Computed values

Task: estimate the r²SCAN+rVV10 result for polar orthorhombic (Pca21) HfO<sub>2</sub> with Y on 12.5% of the cation sites and compensating vacancies on 3.12% of the O sites ((001) film with ε<sub>xx</sub> = ε<sub>yy</sub> = -2% in the film plane, one Hf<sub>28</sub>Y<sub>4</sub>O<sub>62</sub> SQS supercell, homogeneous reversal via space group Pbcm, O atoms traversing the cation planes).
Answer: transition-state cell volume normalized per cation site 32.93 Å^3 and computed E<sub>gap</sub> (at the transition state) 3.4 eV

Task: estimate the r²SCAN+rVV10 result for polar orthorhombic (Pca21) Hf<sub>0.75</sub>Zr<sub>0.25</sub>O<sub>2</sub> with Mg on 6.25% of the cation sites and compensating vacancies on 3.12% of the O sites (cell relaxed to zero stress, single Hf<sub>23</sub>Zr<sub>7</sub>Mg<sub>2</sub>O<sub>62</sub> SQS, all units switched together through Pbcm, oxygen penetrating the cation planes).
Answer: transition-state cell volume normalized per cation site 32.65 Å^3 and computed E<sub>gap</sub> (at the transition state) 3.9 eV

Task: estimate the r²SCAN+rVV10 result for polar orthorhombic (Pca21) HfO<sub>2</sub> with Mg on 6.25% of the cation sites and compensating vacancies on 3.12% of the O sites ((111) film, 0% biaxial strain, one Hf<sub>30</sub>Mg<sub>2</sub>O<sub>62</sub> SQS, lowest-barrier unconstrained switching path found, 32 f.u.).
Answer: transition-state cell volume normalized per cation site 33.01 Å^3 and computed E<sub>gap</sub> (at the transition state) 4.8 eV

Q: What does r²SCAN+rVV10 give for polar orthorhombic (Pca21) HfO<sub>2</sub> with Ca on 6.25% of the cation sites and W on 6.25% of the cation sites (0 GPa, Hf<sub>28</sub>Ca<sub>2</sub>W<sub>2</sub>O<sub>64</sub> quasirandom supercell, single configuration)?
A: The volume per cation is 33.26 Å^3 and the mean polar shift of the anions from ideal fluorite positions is 0.282 angstrom.

Q: What does r²SCAN+rVV10 give for antipolar orthorhombic Hf<sub>0.5</sub>Zr<sub>0.5</sub>O<sub>2</sub> (space group Pbca) in which yttrium substitutes for 3.12% of the cations and fluorine for 1.56% of the anions (0 GPa, Zr<sub>16</sub>Hf<sub>15</sub>YO<sub>63</sub>F quasirandom supercell, single configuration)?
A: The volume per cation is 33.47 Å^3.

Q: What does r²SCAN+rVV10 give for ZrO<sub>2</sub>:Ce (Pca2₁, Ce on 12.5% of cation sites) ((001) film with ε<sub>xx</sub> = ε<sub>yy</sub> = -2% in the film plane, one Zr<sub>28</sub>Ce<sub>4</sub>O<sub>64</sub> SQS supercell, homogeneous reversal via space group Pbcm, O atoms traversing the cation planes)?
A: The transition-state cell volume normalized per cation site is 33.59 Å^3 and the computed E<sub>gap</sub> (at the transition state) is 2.3 eV.

Q: What does r²SCAN+rVV10 give for polar orthorhombic (Pca21) HfO<sub>2</sub> with Sc on 12.5% of the cation sites and W on 6.25% of the cation sites (0 GPa, Hf<sub>26</sub>Sc<sub>4</sub>W<sub>2</sub>O<sub>64</sub> quasirandom supercell, single configuration)?
A: The volume per cation is 32.94 Å^3 and the mean polar shift of the anions from ideal fluorite positions is 0.272 angstrom.

Q: What does r²SCAN+rVV10 give for wurtzite GaN with Li on 4.17% of the cation sites and Ta on 4.17% of the cation sites (stress-free, one quasi-random Ga44Li2Ta2N48 cell, lowest unconstrained path found for polarization reversal in 48 formula units)?
A: The transition-state cell volume normalized per cation site is 23.45 Å^3, the ratio of lattice constants c/a at the transition state is 1.641 and the computed E<sub>gap</sub> (at the transition state) is 2.0 eV.

Q: What does r²SCAN+rVV10 give for polar orthorhombic (Pca21) ZrO2 with Lu on 6.25% of the cation sites and compensating vacancies on 1.56% of the O sites ((111) film at -2% biaxial strain, one quasi-random Zr30Lu2O63 cell, lowest unconstrained path found for polarization reversal in 32 formula units)?
A: The transition-state cell volume normalized per cation site is 33.61 Å^3 and the computed E<sub>gap</sub> (at the transition state) is 4.1 eV.

Task: estimate the r²SCAN+rVV10 result for Y-substituted Al<sub>0.67</sub>Sc<sub>0.33</sub>N in the layered hexagonal phase, kept flat, with Y at 16.7% cation-site occupancy (epitaxially strained to the (0001) plane of the wurtzite phase at 0% biaxial strain, single Al<sub>24</sub>Sc<sub>16</sub>Y<sub>8</sub>N<sub>48</sub> SQS).
Answer: volume per cation 23.28 Å^3, c/a ratio 1.363 and average in-plane stress (positive = tensile, negative = compressive) -16.1 GPa

Q: What does r²SCAN+rVV10 give for polar orthorhombic (Pca21) HfO<sub>2</sub> with Lu on 6.25% of the cation sites and compensating vacancies on 1.56% of the O sites ((001) film, -2% biaxial strain, one Hf<sub>30</sub>Lu<sub>2</sub>O<sub>63</sub> SQS, lowest-barrier unconstrained switching path found, 32 f.u.)?
A: The transition-state cell volume normalized per cation site is 32.62 Å^3 and the computed E<sub>gap</sub> (at the transition state) is 3.9 eV.

Task: estimate the r²SCAN+rVV10 result for polar orthorhombic (Pca21) Hf<sub>0.5</sub>Zr<sub>0.5</sub>O<sub>2</sub> with Ba on 6.25% of the cation sites and Nb on 12.5% of the cation sites (zero stress, single Hf<sub>13</sub>Zr<sub>13</sub>Nb<sub>4</sub>Ba<sub>2</sub>O<sub>64</sub> SQS, homogeneous polarization switching via the tetragonal phase).
Answer: transition-state cell volume normalized per cation site 34.55 Å^3 and computed E<sub>gap</sub> (at the transition state) 3.1 eV

Task: estimate the r²SCAN+rVV10 result for AlN in the NaCl (B1) structure containing 16.7% beryllium and 16.7% germanium on the metal sites (0 GPa, Al<sub>32</sub>Be<sub>8</sub>Ge<sub>8</sub>N<sub>48</sub> quasirandom supercell, single configuration).
Answer: volume per cation 16.45 Å^3

Q: What does r²SCAN+rVV10 give for calcium- and hafnium-codoped wurtzite AlN, with 16.7% and 16.7% of cation sites occupied, respectively ((0001) film, +1% biaxial strain, one Al<sub>32</sub>Ca<sub>8</sub>Hf<sub>8</sub>N<sub>48</sub> SQS, lowest-barrier unconstrained switching path found, 48 f.u.)?
A: The transition-state cell volume normalized per cation site is 24.51 Å^3, the ratio of lattice constants c/a at the transition state is 1.532 and the computed E<sub>gap</sub> (at the transition state) is 2.6 eV.